crystal	space group	system	measured	method	remark	result
carbon ad-atom on a single freestanding sheet of 2H-phase WSe2	-	-	-	rev-vdW-DF2	the same atoms are lower as another defect; such values missed their lab check	(2+/1+) defect level above the top of the valence band -0.26 eV; (2+/1+) defect level below the bottom of the conduction band 1.86 eV; (+2/+1) charge transition level relative to the vacuum level -5.57 eV; (1+/0) defect level above the top of the valence band 0.62 eV; (1+/0) defect level below the bottom of the conduction band 0.98 eV; (+1/0) charge transition level relative to the vacuum level -4.69 eV
α-quartz SiO2	P3221	interstitial O, net spin 1 μB at charge -1 and 0 μB at charge -2, in a metastable form at charge -1	-	HSE06	-	(1-/2-) defect level above the top of the valence band 4.46 eV; (1-/2-) defect level below the bottom of the conduction band 3.36 eV
ferroelectric orthorhombic HfO2	-	interstitial Ti atom	-	r2SCAN with HSE06 band edges	a lower state may be missing; less sure for a partly filled d or f shell; the host's gap may be too narrow	(3+/2+) defect level above the top of the valence band 3.29 eV; (3+/2+) defect level below the bottom of the conduction band 2.80 eV; (0/2-) defect level above the top of the valence band 5.38 eV; (0/2-) defect level below the bottom of the conduction band 0.70 eV
Se1 Zn1	-	Se-site N	Se1 Zn1 (F-43m): defect level above the valence band 110 meV (for N, acceptor, N on Se site), defect level above the valence band 92 meV (for N, acceptor, approximate)	r2SCAN with HSE06 band edges + a hydrogenic model with r2SCAN's band mass	the host's gap may be too narrow; this method missed its lab check	(0/1-) defect level above the top of the valence band 0.11 eV; (0/1-) defect level below the bottom of the conduction band 2.31 eV
S adatom on freestanding monolayer 1T-SnS2	-	-	-	HSE06	such values missed their lab check	(2+/0) defect level above the top of the valence band 0.73 eV; (2+/0) defect level below the bottom of the conduction band 1.79 eV; (+2/0) charge transition level relative to the vacuum level -6.71 eV
free-standing 2H-MoTe2 monolayer with I at the Te site	-	-	-	r2SCAN+rVV10 + SOC	such values missed their lab check	(1+/0) defect level above the top of the valence band 0.62 eV; (1+/0) defect level below the bottom of the conduction band 0.42 eV; (+1/0) charge transition level relative to the vacuum level -4.32 eV; (0/1-) defect level above the top of the valence band 1.16 eV; (0/1-) defect level below the bottom of the conduction band -0.12 eV; (0/-1) charge transition level relative to the vacuum level -3.78 eV
CuAu-type InGaAs2	-	Ga-on-As antisite defect, M_tot = 0 μ_B at q = 0, M_tot = 1 μ_B at q = -1	-	DD-r2SCAN	-	(0/1-) defect level above the top of the valence band 0.53 eV; (0/1-) defect level below the bottom of the conduction band 0.12 eV
Ge1 Si3	P-4m2	Ge-site Li, chemically ordered alloy	-	HSE06	a charge may not be stable; this method missed its lab check	(0/1-) defect level above the top of the valence band 0.50 eV; (0/1-) defect level below the bottom of the conduction band 0.43 eV; (1-/2-) defect level above the top of the valence band 0.73 eV; (1-/2-) defect level below the bottom of the conduction band 0.19 eV
W–S divacancy in freestanding monolayer 2H-WS2	-	-	-	r2SCAN+rVV10	such values missed their lab check	(1-/2-) defect level above the top of the valence band 2.16 eV; (1-/2-) defect level below the bottom of the conduction band -0.19 eV; (-1/-2) charge transition level relative to the vacuum level -3.79 eV
wurtzite BeO	P63mc	O-site Cl	-	DD-RSH-CAM	the host's gap may be too wide; this method missed its lab check	(1+/1-) defect level above the top of the valence band 9.81 eV; (1+/1-) defect level below the bottom of the conduction band 1.86 eV
4H-SiC	P63mc	interstitial N atom, M_tot = 0 μ_B at q = +1, M_tot = 1 μ_B at q = 0	-	DD-r2SCAN	-	(1+/0) defect level above the top of the valence band 0.99 eV; (1+/0) defect level below the bottom of the conduction band 2.51 eV
H adatom on freestanding monolayer 1T-ZrS2	-	-	-	r2SCAN+rVV10	a shallow level, mostly set by the cell's size; depends on the cell's size; such values missed their lab check	(1+/0) defect level above the top of the valence band 1.31 eV; (1+/0) defect level below the bottom of the conduction band 0.23 eV; (+1/0) charge transition level relative to the vacuum level -5.49 eV
rhombohedral MoS2	-	Mo-site As	-	HSE06	a charge may not be stable; this method missed its lab check	(1-/2-) defect level above the top of the valence band 1.31 eV; (1-/2-) defect level below the bottom of the conduction band 0.02 eV
lone Sn adatom on free-standing phosphorene-like (puckered) monolayer SnS	-	-	-	HSE06	such values missed their lab check	(2+/1+) defect level above the top of the valence band 0.89 eV; (2+/1+) defect level below the bottom of the conduction band 1.34 eV; (+2/+1) charge transition level relative to the vacuum level -4.32 eV; (1+/0) defect level above the top of the valence band 1.08 eV; (1+/0) defect level below the bottom of the conduction band 1.15 eV; (+1/0) charge transition level relative to the vacuum level -4.13 eV
wurtzite AlN	P63mc	Pt on Al's site, in its lowest form at each charge	-	HSE06	not checked against measurements	(1+/0) defect level above the top of the valence band 1.64 eV; linear pressure coefficient of ε(+1/0) − E_VBM 14 meV/GPa; pressure dependence of the (+1/0) level depth below E_C, d(E_C − E_T)/dP 30 meV/GPa
Si	-	complex of Se on a lattice site and Se on a lattice site, M_tot = 1 μ_B at q = +1, M_tot = 0 μ_B at q = 0	-	DD-r2SCAN	-	(1+/0) defect level above the top of the valence band 0.95 eV; (1+/0) defect level below the bottom of the conduction band 0.20 eV
beta-Si3N4	P63/m	Ge on N's site, on the N site with 3 Si neighbours at a mean 1.73 Å, net spin 0 μB at charge +1 and 1 μB at charge 0	-	HSE06	one charge is never the lowest (negative U)	(1+/0) defect level above the top of the valence band 3.45 eV; (1+/0) defect level below the bottom of the conduction band 2.31 eV
Rh interstitial in a-SiO2	-	lowest-energy site per supercell, averaged over supercells	-	PBEsol on r2SCAN geometries	not checked against measurements; a learned potential made the glass; this method may prefer other sites; inside a band	(3+/2+) defect level above the top of the valence band -0.96 eV
Ga1 In1 O4 Zn1	P2/m	Ga-site Pt, ordered cation arrangement, net magnetization 1 μB (q = +2), 0 μB (q = +1)	-	r2SCAN	one charge would lose its carrier to a band; this method missed its lab check	(2+/1+) defect level above the top of the valence band -0.19 eV; (2+/1+) defect level below the bottom of the conduction band 1.98 eV
interstitial Cd in a-SiN:H with 20 at.% H	-	lowest-energy site per supercell, averaged over supercells	-	r2SCAN	not checked against measurements; the glass is a bond-switching model	(2+/0) defect level above the top of the valence band 1.47 eV
HfZrO4	Pc	Al on Zr's site next to a vacancy of O, an ordered alloy, in its lowest form at each charge	-	DD-r2SCAN	not checked against measurements	(0/1-) defect level above the top of the valence band 4.81 eV; linear pressure coefficient of ε(0/-1) − E_VBM 7 meV/GPa; pressure dependence of the (0/-1) level depth below E_C, d(E_C − E_T)/dP 7 meV/GPa
selenium vacancy in free-standing single-layer GaSe	-	-	-	r2SCAN+rVV10 + SOC	such values missed their lab check	(2+/1+) defect level above the top of the valence band -0.36 eV; (2+/1+) defect level below the bottom of the conduction band 2.93 eV; (+2/+1) charge transition level relative to the vacuum level -6.42 eV; (1+/0) defect level above the top of the valence band 0.07 eV; (1+/0) defect level below the bottom of the conduction band 2.50 eV; (+1/0) charge transition level relative to the vacuum level -5.99 eV
Ge	-	Ga-vacancy complex, M_tot = 0 μ_B at q = -1, M_tot = 1 μ_B at q = -2	-	HISS	the spin is unsure; this method missed its lab check	(1-/2-) defect level above the top of the valence band 0.50 eV; (1-/2-) defect level below the bottom of the conduction band 0.57 eV
cubic Y2O3	Ia-3	interstitial Au	-	DD-RSH-CAM	a lower state may be missing; spin-orbit coupling matters here, and is left out; the carriers may be the host's own; less sure for a partly filled d or f shell; a charge may not be stable; the host's gap may be too wide; this method missed its lab check	(4+/3+) defect level above the top of the valence band 1.07 eV; (4+/3+) defect level below the bottom of the conduction band 6.01 eV
rutile SnO2	-	interstitial Au atom	-	HSE06	a lower state may be missing; spin-orbit coupling matters here, and is left out; less sure for a partly filled d or f shell; a charge may not be stable; the host's gap may be too narrow; this method missed its lab check	(3+/2+) defect level above the top of the valence band 1.37 eV; (3+/2+) defect level below the bottom of the conduction band 1.49 eV; (2+/1+) defect level above the top of the valence band 1.54 eV; (2+/1+) defect level below the bottom of the conduction band 1.32 eV
alpha-Al2O3	R-3c	Al-site Re	-	DD-RSH-CAM	spin-orbit coupling matters here, and is left out; less sure for a partly filled d or f shell; the host's gap may be too wide	(3+/2+) defect level above the top of the valence band 2.02 eV; (3+/2+) defect level below the bottom of the conduction band 7.96 eV; (2+/1+) defect level above the top of the valence band 2.81 eV; (2+/1+) defect level below the bottom of the conduction band 7.17 eV; (1+/0) defect level above the top of the valence band 5.97 eV; (1+/0) defect level below the bottom of the conduction band 4.01 eV
1T-HfS2	-	S-site N	-	DD-RSH-CAM	a lower state may be missing; a charge may not be stable; this method missed its lab check	(1+/1-) defect level above the top of the valence band 0.08 eV; (1+/1-) defect level below the bottom of the conduction band 1.97 eV
an adatom of P on free-standing monolayer h-BN	-	-	-	dielectric-dependent range-separated hybrid r2SCAN	such values missed their lab check	(1+/0) defect level above the top of the valence band 1.94 eV; (+1/0) charge transition level relative to the vacuum level -5.90 eV; (0/1-) defect level above the top of the valence band 5.49 eV; (0/-1) charge transition level relative to the vacuum level -2.35 eV
an extra Mo atom in amorphous HfAl2O5	-	mean over cells' lowest sites	-	r2SCAN+rVV10 on r2SCAN geometries	not checked against measurements; a learned potential made the glass	(5+/3+) defect level above the top of the valence band 1.64 eV; (3+/2+) defect level above the top of the valence band 2.69 eV; (2+/0) defect level above the top of the valence band 3.36 eV
hexagonal MoSi2	-	Si-site Bi	-	HSE06	an unsure finite-size correction; spin-orbit coupling matters here, and is left out; a less sure level; may be too deep; this method missed its lab check	(1+/0) defect level above the top of the valence band 0.50 eV; (1+/0) defect level below the bottom of the conduction band 0.03 eV
Te interstitial impurity inside a free-standing trigonal-prismatic (2H) WTe2 monolayer	-	-	-	r2SCAN+rVV10 + SOC	the same atoms are lower as another defect; such values missed their lab check	(1+/0) defect level above the top of the valence band 0.11 eV; (1+/0) defect level below the bottom of the conduction band 0.75 eV; (+1/0) charge transition level relative to the vacuum level -4.48 eV; (0/1-) defect level above the top of the valence band 0.85 eV; (0/1-) defect level below the bottom of the conduction band 0.00 eV; (0/-1) charge transition level relative to the vacuum level -3.74 eV
tetragonal BaTiO3	P4mm	interstitial Mg	-	HSE06 + a hydrogenic model with r2SCAN's band mass	the perfect host is probably unstable at 0 K; a lower state may be missing; the host's gap is unsure; this method missed its lab check	(2+/1+) defect level above the top of the valence band 3.37 eV; (2+/1+) defect level below the bottom of the conduction band 0.00 eV; (1+/0) defect level above the top of the valence band 3.37 eV; (1+/0) defect level below the bottom of the conduction band 0.00 eV